We ran PBE0@PBE on a sheet of In2SeS (remark: doubtful) and found that its ionization energy is 7.16 eV. When the (100) surface of Mg5ZnO6 (C2/m) (19.0 Å film) is calculated with PBEsol, the ionization energy is 4.97 eV.